| crystal | system | functional | Mo 3d5/2 BE (vs. E$_{F}$, one-point calibration to experiment) [eV] | molybdenum 3d5/2 core-electron binding energy shift (ΔCEBE) from the same level in the substrate [eV] |
|---|---|---|---|---|
| Mo(110)-(2×1) with 0.5 ML of O in threefold hollow sites | surface Mo atom (bonded to O, H and 10 Mo; 1.2 Å below the adsorbate-free surface's top heavy atom; one of 2 alike) beside adsorbed atomic H, coverage 0.89 per nm² | PBEsol ΔSCF on r²SCAN+rVV10 geometries | 228.00 | 0.11 |